B3LYP-D4/C-PCM gives the third intermediate in the aqueous cleavage of the Si-N bond of Si(NH2)2(OH)-NHSiH3 (a cluster model of silicon nitride) by acid hydrolysis with H3O⁺ (1 further explicit water, etchant at 1 mol/L, associative path; at this point: adduct) a Si–N(leaving group) distance of 1.992 Å.